{"compound": "SrAlIO6", "space_group": "P-31c", "method": "DFT-r2SCAN", "formation energy per atom [eV per atom]": -2.0}